tetragonal Pt<sub>2</sub>Si(112)/zircon-type HfSiO<sub>4</sub>(101) junction
functional: r2SCAN+rVV10
shortest nearest-neighbour distance across the interface: 1.78 Å
interfacial dipole shift: 1.56 eV

InOBr on SnSe2
functional: r2SCAN+rVV10 with HSE06 band edges
remark: this method failed a lab check: barrier for holes
valence band discontinuity ΔE<sub>v</sub> (positive if higher in SnSe<sub>2</sub>): 1.45 eV

Ge8Te7Se in R3m
functional: r2SCAN+rVV10
net magnetization: 0.00 μB/atom

Ga<sub>0.3125</sub>In<sub>0.6875</sub>As/InP<sub>0.5625</sub>As<sub>0.4375</sub> interface, strained to InP (001)
functional: HSE06 with spin–orbit coupling
conduction band discontinuity ΔE<sub>c</sub> (positive if higher in InP0.5625As0.4375): 0.207 eV
valence band discontinuity ΔE<sub>v</sub> (positive if higher in Ga0.3125In0.6875As): 0.212 eV
computed band gap E<sub>g</sub> of Ga0.3125In0.6875As: 0.477 eV
computed band gap E<sub>g</sub> of InP0.5625As0.4375: 0.896 eV

α-Ti<sub>3</sub>SiC<sub>2</sub>(0001)/cubic CoSi<sub>2</sub>(110) junction, lattice match 3
functional: r2SCAN+rVV10
ideal work of separation: 4.59 J/m²
shortest nearest-neighbour distance across the interface: 2.40 Å
CPD: -0.226 eV

cubic Laves phase PrMg<sub>2</sub>(111)/full-Heusler Co<sub>2</sub>FeAl(111) junction
functional: r2SCAN+rVV10
ideal work of separation: 3.03 J/m²
shortest nearest-neighbour distance across the interface: 2.45 Å
CPD: -0.791 eV

Rh deposited on InGaAs<sub>2</sub>(001)
functional: r²SCAN
interface energy: 0.0860 J/m²

single-layer MoTe<sub>2</sub> supported on In(101)
functional: r2SCAN+rVV10
work of adhesion W<sub>adh</sub> for rigid separation: 0.433 J/m²
interlayer distance: 3.40 Å
contact work function: 3.92 eV
vacuum level (VL) shift due to the added sheet: 0.152 eV